Calculated properties

r2SCAN+rVV10 run on zinc blende GaN with Zn on 4.17% of the cation sites and Ta on 2.08% of the cation sites, stress-free, one quasi-random Ga45Zn2TaN48 cell finished: effective coordination number of Ga = 4.0, mean bond length of Ga = 1.944 Å, effective coordination number of Ta = 4.0, mean bond length of Ta = 1.943 Å, effective coordination number of Zn = 4.0, mean bond length of Zn = 2.014 Å
r2SCAN+rVV10 run on Ca-Sn co-doped wurtzite GaN with 16.7% Ca and 16.7% Sn on the cation sites, stress-free, Ga32Ca8Sn8N48 SQS supercell, one configuration finished: effective coordination number of Ga = 3.9, mean bond length of Ga = 1.960 Å, effective coordination number of Ca = 4.0, mean bond length of Ca = 2.276 Å, effective coordination number of Sn = 3.9, mean bond length of Sn = 2.064 Å
r2SCAN+rVV10 run on wurtzite GaN doped with 16.7% In on the cation sites, (0001) film, +2% biaxial strain, one Ga40In8N48 SQS finished: effective coordination number of Ga = 4.0, mean bond length of Ga = 1.972 Å, effective coordination number of In = 4.0, mean bond length of In = 2.141 Å, effective coordination number of N = 3.9, mean bond length of N = 1.990 Å
r2SCAN+rVV10 run on wurtzite GaN doped with 25% Sb on the cation sites, stress-free, Ga36Sb12N48 SQS supercell, one configuration finished: effective coordination number of Ga = 4.0, mean bond length of Ga = 1.965 Å, effective coordination number of Sb = 3.2, mean bond length of Sb = 2.130 Å, effective coordination number of N = 3.7, mean bond length of N = 1.989 Å
r2SCAN+rVV10 run on polar orthorhombic (Pca21) Hf0.5Zr0.5O2 with Ga on 12.5% of the cation sites and compensating vacancies on 3.12% of the O sites, (111) film at +2% biaxial strain, one quasi-random Hf14Zr14Ga4O62 cell (remark: the polar phase is strongly distorted) finished: effective coordination number of Ga = 5.0, mean bond length of Ga = 1.959 Å, effective coordination number of Hf = 6.2, mean bond length of Hf = 2.118 Å, effective coordination number of Zr = 6.3, mean bond length of Zr = 2.134 Å
r2SCAN+rVV10 run on t-phase Hf0.5Zr0.5O2 (P42/nmc) with 6.25% Ga (cation-site basis) and 1.56% compensating O vacancies (O-site basis), Hf15Zr15Ga2O63 SQS supercell, one configuration, matched to the polar phase's (111) plane at -2% biaxial strain, own lowest-energy orientation (remark: the tetragonal cell is distorted, and is tetragonal only on average) finished: effective coordination number of Ga = 4.1, mean bond length of Ga = 1.889 Å, effective coordination number of Hf = 6.3, mean bond length of Hf = 2.117 Å, effective coordination number of Zr = 6.6, mean bond length of Zr = 2.144 Å
r2SCAN+rVV10 run on GaN with 4.17% cation-site Gd doping in the layered-hexagonal (h-BN-type) phase, layers held planar, stress-free, Ga46Gd2N48 SQS supercell, one configuration finished: effective coordination number of Ga = 3.5, mean bond length of Ga = 1.944 Å, effective coordination number of Gd = 4.5, mean bond length of Gd = 2.235 Å, effective coordination number of N = 3.5, mean bond length of N = 1.947 Å
r2SCAN+rVV10 run on GaN with 8.33% cation-site Y doping in the layered-hexagonal (h-BN-type) phase, layers held planar, in-plane lattice fixed to that of wurtzite (0001) at +2% biaxial strain, one Ga44Y4N48 special quasirandom structure finished: effective coordination number of Ga = 3.2, mean bond length of Ga = 1.897 Å, effective coordination number of Y = 4.4, mean bond length of Y = 2.200 Å, effective coordination number of N = 3.1, mean bond length of N = 1.904 Å